Computed values

Ba₂HfVO₆ (I4/mmm)
functional: r²SCAN+U
sizes of spin moments (with spin-orbit coupling, V): 0.79 μB

MnPt8 (I4/mmm)
functional: r²SCAN
net moment: 0.62 μB per atom